CdMg2ZnTe4 [Pmm2, #25]; SCAN (remark: doubtful: it includes the strain energy of another functional's geometry); enthalpy of mixing ΔH_mix from the Pmm2 end members CdZn3Te4 and CdMg3Te4: 9.157 meV per atom